## Ru(tmm)(CO)3 adsorbed on Ru(10-11), tmm: trimethylenemethane
rev-vdW-DF2 results
change in zero-point energy upon adsorption: -0.12 eV
Bader net charge Q_ads: -1.28 e
ΔΦ (after minus before adsorption) at one adsorbate per 1.59 nm²: -0.32 eV
highest adsorbate normal-mode frequency (harmonic approximation): 3117 cm⁻¹

## CO2 adsorbed on Ni-terminated δ-Ni2Si(100) (axes b < a < c)
rev-vdW-DF2 results
change in zero-point energy upon adsorption: 0 eV
Bader net charge Q_ads: -0.51 e
ΔΦ (after minus before adsorption) at one adsorbate per 1.05 nm²: 0.40 eV
highest adsorbate normal-mode frequency (harmonic approximation): 1757 cm⁻¹

## atomic Br adsorbed on Si-terminated hexagonal MoSi2(10-11)
rev-vdW-DF2 results
remark: the surface itself rearranges
change in zero-point energy upon adsorption: 0.02 eV
Bader net charge Q_ads: -0.56 e
ΔΦ (after minus before adsorption) at one adsorbate per 1.07 nm²: -0.16 eV
highest adsorbate normal-mode frequency (harmonic approximation): 154 cm⁻¹

## cyclo[C(CHCH3)CHCHCHCH] adsorbed on Ir(211)
rev-vdW-DF2 results
change in zero-point energy upon adsorption: 0.02 eV
Bader net charge Q_ads: -0.09 e
ΔΦ (after minus before adsorption) at one adsorbate per 1.09 nm²: -1.04 eV
highest adsorbate normal-mode frequency (harmonic approximation): 3119 cm⁻¹

## Co(0001) with adsorbed CHCCHCO
rev-vdW-DF2 results
change in zero-point energy upon adsorption: 0.03 eV
Bader net charge Q_ads: -1.25 e
ΔΦ (after minus before adsorption) at one adsorbate per 0.85 nm²: -0.35 eV
highest adsorbate normal-mode frequency (harmonic approximation): 3033 cm⁻¹

## Ni(111) with adsorbed NHNH
rev-vdW-DF2 results
change in zero-point energy upon adsorption: 0.07 eV
Bader net charge Q_ads: -0.50 e
ΔΦ (after minus before adsorption) at one adsorbate per 0.85 nm²: -0.96 eV
highest adsorbate normal-mode frequency (harmonic approximation): 3315 cm⁻¹

## Cu(111) with adsorbed Al(CH₃)I₂
rev-vdW-DF2 results
change in zero-point energy upon adsorption: 0 eV
Bader net charge Q_ads: 0.24 e
ΔΦ (after minus before adsorption) at one adsorbate per 0.9 nm²: -0.43 eV
highest adsorbate normal-mode frequency (harmonic approximation): 3026 cm⁻¹

## Al(C2H5)2Cp adsorbed on Al/Ir-terminated IrAl(110)
rev-vdW-DF2 results
change in zero-point energy upon adsorption: 0.03 eV
Bader net charge Q_ads: 0.05 e
ΔΦ (after minus before adsorption) at one adsorbate per 1.79 nm²: -0.68 eV
highest adsorbate normal-mode frequency (harmonic approximation): 3070 cm⁻¹

## CH₃NCH₂ on Si-terminated Mo₃Si(110)
rev-vdW-DF2 results
change in zero-point energy upon adsorption: 0.06 eV
Bader net charge Q_ads: -1.05 e
ΔΦ (after minus before adsorption) at one adsorbate per 1.35 nm²: -0.32 eV
highest adsorbate normal-mode frequency (harmonic approximation): 3005 cm⁻¹

## Si2H6 adsorbed on Si-terminated C54-TiSi2(111)
rev-vdW-DF2 results
remark: some starts fell apart, so it may be short-lived
change in zero-point energy upon adsorption: -0.02 eV
Bader net charge Q_ads: -0.43 e
ΔΦ (after minus before adsorption) at one adsorbate per 1.36 nm²: 0.05 eV
highest adsorbate normal-mode frequency (harmonic approximation): 2140 cm⁻¹

## Rh(cod)Cp adsorbed on Rh(111), cod: 1,5-cyclooctadiene
rev-vdW-DF2 results
change in zero-point energy upon adsorption: -0.06 eV
Bader net charge Q_ads: 0.15 e
ΔΦ (after minus before adsorption) at one adsorbate per 1.57 nm²: -1.59 eV
highest adsorbate normal-mode frequency (harmonic approximation): 3101 cm⁻¹

## CH₂NH on Si-terminated NiSi₂(111)
rev-vdW-DF2 results
change in zero-point energy upon adsorption: 0.06 eV
Bader net charge Q_ads: -1.23 e
ΔΦ (after minus before adsorption) at one adsorbate per 1.15 nm²: -0.33 eV
highest adsorbate normal-mode frequency (harmonic approximation): 3435 cm⁻¹

## IrI3 adsorbed on Si-terminated IrSi(011) (axes b < a < c)
rev-vdW-DF2 results
change in zero-point energy upon adsorption: 0.02 eV
Bader net charge Q_ads: -0.99 e
ΔΦ (after minus before adsorption) at one adsorbate per 1.57 nm²: 0.04 eV
highest adsorbate normal-mode frequency (harmonic approximation): 157 cm⁻¹

## Al(CH₃CH(CH₂)CH₃)Br₂ adsorbed on Al/Sc-terminated Al₃Sc(111)
rev-vdW-DF2 results
change in zero-point energy upon adsorption: -0.02 eV
Bader net charge Q_ads: -0.86 e
ΔΦ (after minus before adsorption) at one adsorbate per 1.16 nm²: -0.01 eV
highest adsorbate normal-mode frequency (harmonic approximation): 3003 cm⁻¹

## Mo(321) with adsorbed CHCCCH
rev-vdW-DF2 results
change in zero-point energy upon adsorption: 0.02 eV
Bader net charge Q_ads: -1.93 e
ΔΦ (after minus before adsorption) at one adsorbate per 1.11 nm²: -0.15 eV
highest adsorbate normal-mode frequency (harmonic approximation): 3048 cm⁻¹

## SiH₃OCH₃ on Si-terminated TaSi₂(101̄2)
rev-vdW-DF2 results
change in zero-point energy upon adsorption: -0.02 eV
Bader net charge Q_ads: -0.76 e
ΔΦ (after minus before adsorption) at one adsorbate per 1.53 nm²: -0.49 eV
highest adsorbate normal-mode frequency (harmonic approximation): 3047 cm⁻¹

## SiBr₄ on Si-terminated NbSi₂(101̄2)
rev-vdW-DF2 results
change in zero-point energy upon adsorption: 0.02 eV
Bader net charge Q_ads: -0.04 e
ΔΦ (after minus before adsorption) at one adsorbate per 1.53 nm²: -0.13 eV
highest adsorbate normal-mode frequency (harmonic approximation): 473 cm⁻¹

## adsorbed CH₃NH₂ on Al/Co-terminated CoAl(110)
rev-vdW-DF2 results
change in zero-point energy upon adsorption: 0.09 eV
Bader net charge Q_ads: 0.08 e
ΔΦ (after minus before adsorption) at one adsorbate per 0.91 nm²: -0.99 eV
highest adsorbate normal-mode frequency (harmonic approximation): 3371 cm⁻¹

## CH₃OH/β-Mo₂N(001) (mixed Mo/N termination)
rev-vdW-DF2 results
change in zero-point energy upon adsorption: 0.05 eV
Bader net charge Q_ads: -0.03 e
ΔΦ (after minus before adsorption) at one adsorbate per 1.08 nm²: -0.57 eV
highest adsorbate normal-mode frequency (harmonic approximation): 3486 cm⁻¹

## AlH(CH₃)Cl adsorbed at the Al-terminated γ-TiAl(110) surface
rev-vdW-DF2 results
change in zero-point energy upon adsorption: 0.03 eV
Bader net charge Q_ads: -1.03 e
ΔΦ (after minus before adsorption) at one adsorbate per 1.37 nm²: 0.27 eV
highest adsorbate normal-mode frequency (harmonic approximation): 3004 cm⁻¹

## AlH₂(N(CH₃)₂)/NiAl(110) (Al/Ni termination)
rev-vdW-DF2 results
change in zero-point energy upon adsorption: 0.05 eV
Bader net charge Q_ads: -0.02 e
ΔΦ (after minus before adsorption) at one adsorbate per 0.94 nm²: -0.51 eV
highest adsorbate normal-mode frequency (harmonic approximation): 2994 cm⁻¹

## ScCp2Cl adsorbed on Sc/Si-terminated ScSi(010) (axes c < a < b)
rev-vdW-DF2 results
change in zero-point energy upon adsorption: -0.04 eV
Bader net charge Q_ads: -0.79 e
ΔΦ (after minus before adsorption) at one adsorbate per 1.6 nm²: 0.09 eV
highest adsorbate normal-mode frequency (harmonic approximation): 3163 cm⁻¹

## H₂O on Al-terminated Al₃Ta(110)
rev-vdW-DF2 results
change in zero-point energy upon adsorption: 0.07 eV
Bader net charge Q_ads: -0.11 e
ΔΦ (after minus before adsorption) at one adsorbate per 1.4 nm²: -0.40 eV
highest adsorbate normal-mode frequency (harmonic approximation): 3581 cm⁻¹

## AlHCl₂ on Al-terminated RuAl(100)
rev-vdW-DF2 results
change in zero-point energy upon adsorption: 0.05 eV
Bader net charge Q_ads: -0.46 e
ΔΦ (after minus before adsorption) at one adsorbate per 1.07 nm²: 0.57 eV
highest adsorbate normal-mode frequency (harmonic approximation): 1351 cm⁻¹